MACE-MPA-0 (machine-learned potential) gives the neutral N vacancy (next to 1 Ge) in MgGeN₂ (magnesium germanium nitride) (P3m1, No. 156) (relative to the pure elements, supercell of 36 atoms) a formation energy of 1.06 eV.